compound	method	E − E$_{initial}$ [eV]
HfO2: monoclinic HfO2 with 1 C, 1 F and 3 H added, and 1 O removed, structure 70d9c1	DFT-r2SCAN	-4.30
Si: silicon with 2 Al and 1 P added, and 4 Si removed, in charge state −2, structure 8aa329	PBEsol	0.16
SiO2: α-quartz with 1 Al, 1 N and 1 H added, and 2 O and 1 Si removed, in charge state +2, structure c3ee16	PBEsol	0.11
Al2O3: the α-Al2O3(0001) surface with 2 Cl and 2 H added, and 1 O removed, structure d42541	DFT-r2SCAN	-0.10
BN: monolayer hexagonal BN with 1 C, 1 O and 1 H added, and 1 B and 2 N removed, structure 36d8c9	PBEsol	-2.69
SiC: 4H-SiC with 1 B, 2 C and 1 O added, and 1 Si removed, in charge state −1, structure a36c40	PBEsol	-2.40
Ru: the Ru(0001) surface with 4 Cl added, structure 746459	PBEsol	-3.28
TiN: the TiN(001) surface with 1 Hf, 1 N and 2 H added, structure 70ef73	PBEsol	0.21
Ge: germanium with 2 N and 1 Si added, in charge state +2, structure f9b26f	DFT-r2SCAN	-1.22
GaN: GaN with 3 N removed, in charge state +2, structure bcbd36	DFT-r2SCAN	-0.24
ZrO2: monoclinic ZrO2 with 2 H added, structure 87a188	PBEsol	-1.17